Computed values

Ba2Au6AlTl5 in Pm; DFT-HSE06; calculated VBM–CBM gap 0.00 eV
ordered In0.25Al0.75P in P-4m2; DFT-PBEsol; directionally averaged hole effective mass (harmonic mean) 0.309 m₀
Ni2Mo3O8 in P6_3mc, +2% uniaxial strain along [0001], other dimensions held; SOGGA (remark: doubtful: a label or description may not fit the structure that was computed); magnetic moment 0.31 μB per atom
Cd2CuHgTe4 in Pmm2; MACE-MPA-0 (machine-learned potential); enthalpy of formation -0.28 eV/atom
MgCdNi4Ga2 in Cmmm, on the lattice of MgCdPt4Ga2; HSE03; calculated VBM–CBM gap 0.00 eV
As4SO7 in P-1; rev-vdW-DF2 (remark: doubtful); directionally averaged hole effective mass (harmonic mean) 1.543 m₀
SrAuAs in P-6m2; DFT-HSE06; DOS within ~0.2 eV of EF 0.027 states/eV per atom
Ru2CoPt4Cu in P4/mmm; optB88-vdW (remark: doubtful: it includes the strain energy of another functional's geometry); enthalpy of formation 0.07 eV/atom